{"formula": "tetragonal TaVSi2Sb2", "sg": "P4mm, tetragonal", "xc": "r2SCAN", "calculated density [g/cm^3]": 8.525, "⟨d_NN⟩ [Å]": 2.651, "a-axis length [Å]": 3.599, "c [Å]": 7.994, "average Sb-site bond length (9 nearest neighbors) [Å]": 2.995}
{"formula": "rhombohedral CsK2Al3Bi3H3", "sg": "R3, rhombohedral", "xc": "HSE06", "calculated density [g/cm^3]": 4.559, "⟨d_NN⟩ [Å]": 2.214, "a-axis length [Å]": 7.800, "c [Å]": 19.12, "average bond length from Cs to its 3 closest atoms [Å]": 2.906, "average bond length from K to its 3 closest atoms [Å]": 2.714}
{"formula": "KAg3ZrSe4", "sg": "P-43m", "case": "+0.8% uniaxial strain along [110]", "xc": "HSE06", "calculated density [g/cm^3]": 4.602, "⟨d_NN⟩ [Å]": 2.663, "shortest Se nearest-neighbour distance [Å]": 2.527, "maximum distance from Se to its first-shell neighbors [Å]": 3.129, "strain averaged over the two transverse directions [%]": -0.354}
{"formula": "monoclinic In2Ga", "sg": "C2/m, monoclinic", "xc": "PBEsol", "calculated density [g/cm^3]": 7.191, "⟨d_NN⟩ [Å]": 2.957, "a-axis length [Å]": 10.67, "unit cell dimension b [Å]": 4.309, "c [Å]": 6.716, "lattice parameter β (conventional cell) [degrees]": 116.4}
{"formula": "Mg3Au2Ag3", "sg": "P-62m", "xc": "r2SCAN", "calculated density [g/cm^3]": 9.057, "⟨d_NN⟩ [Å]": 2.782, "a-axis length [Å]": 7.339, "c [Å]": 3.107, "average Au-site bond length (11 nearest neighbors) [Å]": 2.853}
{"formula": "monoclinic Cd3Zn3O2Te4", "sg": "Cm, monoclinic", "xc": "r2SCAN", "calculated density [g/cm^3]": 5.802, "⟨d_NN⟩ [Å]": 2.325, "a-axis length [Å]": 23.39, "unit cell dimension b [Å]": 3.975, "c [Å]": 6.623, "lattice parameter β (conventional cell) [degrees]": 90.33}
{"formula": "B2 FeSi", "case": "+2% biaxial strain in the (001) plane", "xc": "r2SCAN", "calculated density [g/cm^3]": 6.679, "⟨d_NN⟩ [Å]": 2.385, "shortest Si nearest-neighbour distance [Å]": 2.385, "maximum distance from Si to its first-shell neighbors [Å]": 2.385, "strain perpendicular to the (001) plane [%]": -1.030, "experiment": "unstrained FeSi (P213): density 6.1 g/cm³ (300 K)"}
{"formula": "orthorhombic CsRb3Cu2O4", "sg": "Amm2, orthorhombic", "xc": "r2SCAN", "calculated density [g/cm^3]": 4.095, "⟨d_NN⟩ [Å]": 2.191, "a-axis length [Å]": 5.929, "unit cell dimension b [Å]": 5.937, "c [Å]": 13.37, "average Cu-site bond length (2 nearest neighbors) [Å]": 1.719}
{"formula": "trigonal SrGaAs", "sg": "P3m1, trigonal", "xc": "r2SCAN", "calculated density [g/cm^3]": 4.938, "⟨d_NN⟩ [Å]": 2.800, "a-axis length [Å]": 4.177, "c [Å]": 5.168, "average As-site bond length (3 nearest neighbors) [Å]": 2.630}
{"formula": "tetragonal MoNi", "sg": "P4/nmm, tetragonal", "xc": "r2SCAN", "calculated density [g/cm^3]": 9.781, "⟨d_NN⟩ [Å]": 2.529, "a-axis length [Å]": 3.121, "c [Å]": 5.390, "average Mo-site bond length (14 nearest neighbors) [Å]": 2.779}
{"formula": "monoclinic Sr3Ca3CoCu2Al3", "sg": "Cm, monoclinic", "xc": "r2SCAN", "calculated density [g/cm^3]": 2.904, "⟨d_NN⟩ [Å]": 2.798, "a-axis length [Å]": 7.380, "unit cell dimension b [Å]": 12.81, "c [Å]": 8.249, "lattice parameter β (conventional cell) [degrees]": 107.6}
{"formula": "ScNiAs", "sg": "F-43m", "case": "-1% biaxial strain in the (001) plane", "xc": "r2SCAN", "calculated density [g/cm^3]": 6.159, "⟨d_NN⟩ [Å]": 2.501, "shortest As nearest-neighbour distance [Å]": 2.501, "maximum distance from As to its first-shell neighbors [Å]": 2.501, "strain perpendicular to the (001) plane [%]": 0.748}
{"formula": "tetragonal Ag2Cu2InSn", "sg": "I4mm, tetragonal", "xc": "r2SCAN", "calculated density [g/cm^3]": 8.799, "⟨d_NN⟩ [Å]": 2.712, "a-axis length [Å]": 4.119, "c [Å]": 12.82, "average Ag-site bond length (9 nearest neighbors) [Å]": 2.799}
{"formula": "ZrRu2N3", "sg": "P4/mmm", "xc": "r2SCAN", "calculated density [g/cm^3]": 8.704, "⟨d_NN⟩ [Å]": 2.143, "a-axis length [Å]": 3.129, "c [Å]": 13.07, "average Ru-site bond length (6 nearest neighbors) [Å]": 2.192}
{"formula": "tetragonal Mg3RhCu2", "sg": "P4/mmm, tetragonal", "xc": "PBEsol", "calculated density [g/cm^3]": 5.606, "⟨d_NN⟩ [Å]": 2.680, "a-axis length [Å]": 3.120, "c [Å]": 9.218, "average Cu-site bond length (14 nearest neighbors) [Å]": 2.878}
{"formula": "Sc2TlO4F", "sg": "C2/m", "xc": "PBEsol", "calculated density [g/cm^3]": 6.918, "⟨d_NN⟩ [Å]": 2.193, "a-axis length [Å]": 10.34, "unit cell dimension b [Å]": 3.127, "c [Å]": 5.992, "lattice parameter β (conventional cell) [degrees]": 110.8}
{"formula": "orthorhombic Ir6Cu3MgZn2", "sg": "Cmm2, orthorhombic", "xc": "r2SCAN", "calculated density [g/cm^3]": 15.12, "⟨d_NN⟩ [Å]": 2.626, "a-axis length [Å]": 3.856, "unit cell dimension b [Å]": 11.55, "c [Å]": 7.392, "average bond length from Zn to its 12 closest atoms [Å]": 2.693}
{"formula": "tetragonal LiNaAl2S4", "sg": "I-4, tetragonal", "xc": "r2SCAN", "calculated density [g/cm^3]": 2.059, "⟨d_NN⟩ [Å]": 2.345, "a-axis length [Å]": 5.949, "c [Å]": 9.669, "average Na-site bond length (4 nearest neighbors) [Å]": 2.695}
{"formula": "monoclinic NaSe2F2", "sg": "C2/m, monoclinic", "xc": "r2SCAN", "calculated density [g/cm^3]": 3.933, "⟨d_NN⟩ [Å]": 2.179, "a-axis length [Å]": 6.818, "unit cell dimension b [Å]": 3.314, "c [Å]": 8.775, "lattice parameter β (conventional cell) [degrees]": 111.2}
{"formula": "orthorhombic Ba2TiOS3", "sg": "Immm, orthorhombic", "xc": "r2SCAN", "calculated density [g/cm^3]": 4.561, "⟨d_NN⟩ [Å]": 2.517, "a-axis length [Å]": 3.979, "unit cell dimension b [Å]": 4.935, "c [Å]": 16.12, "average Ti-site bond length (2 nearest neighbors) [Å]": 1.990}
{"formula": "tetragonal AgIr7", "sg": "P4/mmm, tetragonal", "xc": "r2SCAN", "calculated density [g/cm^3]": 20.70, "⟨d_NN⟩ [Å]": 2.691, "a-axis length [Å]": 2.724, "c [Å]": 15.71, "average Ir-site bond length (12 nearest neighbors) [Å]": 2.729}
{"formula": "monoclinic InGaSe3", "sg": "Cc, monoclinic", "xc": "HSE06", "calculated density [g/cm^3]": 4.990, "⟨d_NN⟩ [Å]": 2.424, "a-axis length [Å]": 6.930, "unit cell dimension b [Å]": 12.30, "c [Å]": 6.833, "lattice parameter β (conventional cell) [degrees]": 105.6}
{"formula": "NaAgSe", "sg": "Cmme", "xc": "PBEsol", "calculated density [g/cm^3]": 4.379, "⟨d_NN⟩ [Å]": 2.595, "a-axis length [Å]": 6.938, "c [Å]": 5.615, "average Se-site bond length (2 nearest neighbors) [Å]": 2.448}
{"formula": "rhombohedral Hf3SeS5", "sg": "R3, rhombohedral", "xc": "r²SCAN+D3(BJ)", "calculated density [g/cm^3]": 6.244, "⟨d_NN⟩ [Å]": 2.552, "a-axis length [Å]": 6.320, "c [Å]": 17.87, "average Hf-site bond length (6 nearest neighbors) [Å]": 2.561}
{"formula": "cubic Li6OTe2", "sg": "Fm-3m, cubic", "xc": "HSE06", "calculated density [g/cm^3]": 3.328, "⟨d_NN⟩ [Å]": 2.112, "a-axis length [Å]": 8.547, "Li-site bond distance averaged over the first neighbor shell [Å]": 1.848}
{"formula": "hexagonal Nb2IrAl3", "sg": "P6_3/mmc, hexagonal", "xc": "r2SCAN", "calculated density [g/cm^3]": 8.221, "⟨d_NN⟩ [Å]": 2.615, "a-axis length [Å]": 5.178, "c [Å]": 7.986, "average Ir-site bond length (6 nearest neighbors) [Å]": 2.508}
{"formula": "BaPbCdO2Cl2", "sg": "Cm", "xc": "r2SCAN", "calculated density [g/cm^3]": 5.749, "⟨d_NN⟩ [Å]": 2.408, "a-axis length [Å]": 12.27, "unit cell dimension b [Å]": 4.009, "c [Å]": 7.690, "lattice parameter β (conventional cell) [degrees]": 121.3}
{"formula": "monoclinic SrCaSn2Te2S2", "sg": "P2/m, monoclinic", "xc": "r2SCAN", "calculated density [g/cm^3]": 4.697, "⟨d_NN⟩ [Å]": 3.082, "a-axis length [Å]": 7.587, "unit cell dimension b [Å]": 4.406, "c [Å]": 7.634, "lattice parameter β (conventional cell) [degrees]": 108.6}
{"formula": "trigonal In4B2As3Sb3", "sg": "P3m1, trigonal", "xc": "r2SCAN", "remark": "doubtful: two programs disagree under PBEsol", "calculated density [g/cm^3]": 5.542}
{"formula": "hexagonal CuAg", "sg": "P-6m2, hexagonal", "xc": "r2SCAN", "calculated density [g/cm^3]": 9.760, "⟨d_NN⟩ [Å]": 2.713, "a-axis length [Å]": 2.773, "c [Å]": 4.381, "average Cu-site bond length (12 nearest neighbors) [Å]": 2.743, "experiment": "CuAg (amorphous): density 9.75 g/cm³ (metallic glass)"}
{"formula": "SrC2", "sg": "C2/m", "xc": "HSE06", "calculated density [g/cm^3]": 3.195, "⟨d_NN⟩ [Å]": 1.749, "a-axis length [Å]": 7.621, "unit cell dimension b [Å]": 4.096, "c [Å]": 7.804, "lattice parameter β (conventional cell) [degrees]": 107.7, "experiment": "SrC2 (I4/mmm): density 3.26 g/cm³ (X-ray density)"}
{"formula": "tetragonal Sc4P3Se", "sg": "I4/mmm, tetragonal", "xc": "r2SCAN", "calculated density [g/cm^3]": 3.818, "⟨d_NN⟩ [Å]": 2.642, "a-axis length [Å]": 5.347, "c [Å]": 10.70, "average Sc-site bond length (6 nearest neighbors) [Å]": 2.675}